Computed values

CdGeHgSe$_{4}$ (space group I$\bar{4}$); r2SCAN+rVV10; effective mass of electrons 0.13 m0
CsCaI3 (space group P63/mmc), carriers: both; HSE06 with spin-orbit coupling where it matters; effective mass of electrons 0.70 m0
NaNbSe$_{2}$ (space group P6$_{3}$/mmc); r²SCAN; effective mass of electrons 0.58 m0
Al$_{7}$LiN$_{10}$Si$_{2}$ (space group P2$_{1}$); r²SCAN; effective mass of electrons 0.36 m0
ZnSnN2 (space group Pmc21); r²SCAN; effective mass of electrons 0.08 m0
YSn2TaO6 (space group Fm-3m); r²SCAN; effective mass of electrons 0.29 m0
O$_{6}$Sn$_{2}$W (space group P3); r2SCAN+rVV10; effective mass of electrons 1.03 m0
LiI·H$_{2}$O (space group Pmma); r2SCAN+D4; effective mass of electrons 0.47 m0
K2Pb2O3 (space group I213); r²SCAN; effective mass of electrons 0.51 m0
GaO$_{6}$Sr$_{2}$Ta (space group I4/m); r²SCAN; effective mass of electrons 1.57 m0
Pb2CdO2Cl2 (space group C2/m); r2SCAN+rVV10; effective mass of electrons 0.53 m0
Ba7HfSn6O21 (space group R-3); r²SCAN; effective mass of electrons 0.27 m0